Computed values

With MGGAC, we obtain for a neutral P vacancy (site 4 of 4) in Fe3CoP4 (Pm) (32-atom cell) (remark: doubtful) a near-Fermi-level density of states (DOS, window half-width ≈ 0.4 eV) of 0.398 states/eV per atom, a spin polarisation in the vicinity of the Fermi level of -33.43 %, a total magnetic moment per cell of 8.351 μB and a largest on-site spin moment of 1.671 μB.
Calculations on a neutral vacant aluminum site (VAl) in rhombohedral InAlO$_{2}$ (R$\bar{3}$m) (relative to the pure elements, supercell of 28 atoms) with DFT-PBEsol yield a formation energy of 10.51 eV.
Calculations on silver replacing rhodium (AgRh) in cubic Hf$_{2}$RuRh (Fm$\bar{3}$m) (1 out of 8) with optB88-vdW yield a near-Fermi-level density of states (DOS, window half-width ≈ 0.4 eV) of 0.714 states/eV per atom.
With DFT (r2SCAN), we obtain for trigonal HfTi$_{2}$SiC$_{4}$ (P3m1) a formation energy of -0.34 eV atom⁻¹.
With DFT (r2SCAN), we obtain for Li substituting for Cu in Pt2CuZn (P4/mmm) (1 in 8) a near-Fermi-level density of states (DOS, window half-width ≈ 0.4 eV) of 0.470 states/eV per atom.
Calculations on hexagonal Sc$_{2}$GeN(10$\bar{1}$0) (P6$_{3}$/mmc) (13.9 Å thick film) with DFT-PBEsol (remark: doubtful: the cell's symmetry or starting geometry may have kept it from a lower structure) yield a work function φ of 3.56 eV.
With HISS, we obtain for monoclinic Cd$_{2}$Hg$_{2}$STe$_{3}$(010) (Cm) (6.7 Å thick film) a theoretical electronic band gap of 2.02 eV.
With DFT-PBEsol, we obtain for chalcopyrite MgSnSb$_{2}$ a C$_{13}$ of 32.43 GPa, a C$_{33}$ of 52.75 GPa, a C$_{44}$ of 21.87 GPa, a ν (Hill average) of 0.322, a polycrystalline longitudinal elastic wave velocity v$_{l}$ of 3.592 km/s and an aggregate shear-wave velocity V$_{S}$ of 1.840 km/s.
With BEEF-vdW, we obtain for tetragonal Sc$_{2}$PdPt$_{8}$Bi (I4/mmm) (middle pair) (remark: doubtful: it includes the strain energy of another functional's geometry) a defect pairing energy (negative when pairing is favourable) of 0.002 eV.
With AM05, we obtain for cubic TiRuAl$_{2}$ (F$\bar{4}$3m) an average volume per atom of 14.1 Å3/atom.
Calculations on orthorhombic Y$_{5}$Rh$_{2}$Pt (Fmmm) with rev-vdW-DF2 yield a near-Fermi-level density of states (DOS, window half-width ≈ 0.4 eV) of 0.842 states/eV per atom.
With PET-OMat-S (machine-learned potential), we obtain for monoclinic Zn$_{3}$CdHgSeTe$_{4}$ (Pm) a formation energy of -0.41 eV atom⁻¹.
With SevenNet-l3i5 (machine-learned potential), we obtain for tetragonal Ca$_{2}$Ta$_{3}$NbRu$_{6}$ (I4mm) an average volume per atom of 17.4 Å3/atom.
With hybrid DFT (HSE06), we obtain for molybdenum replacing antimony (MoSb) in tetragonal Sc$_{2}$SbO$_{2}$ (I4/mmm) (1 out of 5) a near-Fermi-level density of states (DOS, window half-width ≈ 0.4 eV) of 0.104 states/eV per atom, a spin polarisation in the vicinity of the Fermi level of 43.31 %, a total magnetic moment per cell of 2.011 μB and a largest on-site spin moment of 1.936 μB.
With EAM (force field), we obtain for monoclinic TaWMo$_{3}$(010) (Cm) (4.5 Å thick film) a γ$_{surf}$ of 2.25 J/m².
Calculations on ZrPt6Ag (P4/mmm) with DFT (r2SCAN) yield a near-Fermi-level density of states (DOS, window half-width ≈ 0.4 eV) of 0.745 states/eV per atom.